Calculations on FeCoAl₂ (Pmma) with DFT (r2SCAN) yield a real part of the dielectric function at 633 nm of 1.6 and an ε2 at 633 nm of 18. Calculations on Nb₂RuSi₂ (C2/m) with DFT (r2SCAN) yield a real part of the dielectric function at 633 nm of 5.6 and an ε2 at 633 nm of 28. With DFT (r2SCAN), we obtain for V₅W₂Ir (I4/mmm) a real part of the dielectric function at 633 nm of -4.4 and an ε2 at 633 nm of 31. Calculations on Y₂Fe₂RhIr₂B₄ (Fmmm) with DFT (r2SCAN) yield a real part of the dielectric function at 633 nm of 3.5 and an ε2 at 633 nm of 18. Calculations on Rh₂PtAl (Cmmm) with DFT (r2SCAN) yield a real part of the dielectric function at 633 nm of -12 and an ε2 at 633 nm of 20. Calculations on YMg4Ir (Pmma) with DFT (r2SCAN) yield a real part of the dielectric function at 633 nm of -9.5 and an ε2 at 633 nm of 13. With DFT (r2SCAN), we obtain for Sc₅Ga₂Sn₂ (Cmce) a real part of the dielectric function at 633 nm of -1.2 and an ε2 at 633 nm of 13. With DFT (r2SCAN), we obtain for YbRuIrSi₂ (I4̄m2) a real part of the dielectric function at 633 nm of 3.5 and an ε2 at 633 nm of 16. Calculations on TaPd6Ag (P4/mmm) with DFT (r2SCAN) yield a real part of the dielectric function at 633 nm of 9.6 and an ε2 at 633 nm of 49. Calculations on Zr₃Co₂PtAl₃ (P6̄2m) with DFT (r2SCAN) yield a real part of the dielectric function at 633 nm of 3.9 and an ε2 at 633 nm of 31. Calculations on Hf₄PS₅ (C2/m) with DFT (r2SCAN) yield a real part of the dielectric function at 633 nm of 3.7 and an ε2 at 633 nm of 11. Calculations on ordered HgTe₀.₅Se₀.₅ (R3m) with r2SCAN+rVV10 yield a real part of the dielectric function at 633 nm of 11 and an ε2 at 633 nm of 10. Calculations on Pa₂CH₂ (P3̄m1) with DFT (r2SCAN) yield a real part of the dielectric function at 633 nm of 3.3 and an ε2 at 633 nm of 12. With DFT (r2SCAN), we obtain for La₂Zn₂Ge (C2/m) a real part of the dielectric function at 633 nm of 2.8 and an ε2 at 633 nm of 27. Calculations on CuSn (Cmcm) with DFT (r2SCAN) yield a real part of the dielectric function at 633 nm of -19 and an ε2 at 633 nm of 22. With DFT (r2SCAN), we obtain for ordered Sr₀.₅Ca₀.₅AuP (P3̄m1) a real part of the dielectric function at 633 nm of 17 and an ε2 at 633 nm of 12. With DFT (r2SCAN), we obtain for TiTa₂W₈ (C2/m) a real part of the dielectric function at 633 nm of -1.4 and an ε2 at 633 nm of 24. Calculations on BaAg₂In₅ (Immm) with DFT (r2SCAN) yield a real part of the dielectric function at 633 nm of -18 and an ε2 at 633 nm of 24. With DFT (r2SCAN), we obtain for NiIrPt₂ (Cmmm) a real part of the dielectric function at 633 nm of -22 and an ε2 at 633 nm of 26. With DFT (r2SCAN), we obtain for SrRh₂InGe (P4/nmm) a real part of the dielectric function at 633 nm of -6.5 and an ε2 at 633 nm of 16. With DFT (r2SCAN), we obtain for VCr4Mn5 (P4/mmm) a real part of the dielectric function at 633 nm of 5.8 and an ε2 at 633 nm of 13. Calculations on La₃RuBr₃ (I4₁32) with r2SCAN+rVV10 yield a real part of the dielectric function at 633 nm of 8.0 and an ε2 at 633 nm of 5.9. Calculations on La₈CuAl₂ (C2/m) with DFT (r2SCAN) yield a real part of the dielectric function at 633 nm of -9.6 and an ε2 at 633 nm of 27. Calculations on TaNb₆Sb (Amm2) with DFT (r2SCAN) yield a real part of the dielectric function at 633 nm of -4.6 and an ε2 at 633 nm of 24. Calculations on La₂PtAu (Amm2) with DFT (r2SCAN) yield a real part of the dielectric function at 633 nm of -4.6 and an ε2 at 633 nm of 11. With DFT (r2SCAN), we obtain for Cu₃Au₂ (Immm) a real part of the dielectric function at 633 nm of -10 and an ε2 at 633 nm of 9.4. With DFT (r2SCAN), we obtain for ScIr6Ga5 (Cmmm) a real part of the dielectric function at 633 nm of 7.0 and an ε2 at 633 nm of 18. With DFT (r2SCAN), we obtain for Mn₃NiAl₄ (P4/mmm) a real part of the dielectric function at 633 nm of -1.8 and an ε2 at 633 nm of 17. Calculations on Pr₅Ge₃C (P6₃/mcm) with DFT (r2SCAN) yield a real part of the dielectric function at 633 nm of 6.3 and an ε2 at 633 nm of 15. Calculations on YMg2Sn (P4/mmm) with DFT (r2SCAN) yield a real part of the dielectric function at 633 nm of 6.4 and an ε2 at 633 nm of 17. With DFT (r2SCAN), we obtain for Sc₂NiPtGa₄ (Amm2) a real part of the dielectric function at 633 nm of 0.23 and an ε2 at 633 nm of 21. With DFT (r2SCAN), we obtain for InGa8 (I4/mmm) a real part of the dielectric function at 633 nm of -58 and an ε2 at 633 nm of 20.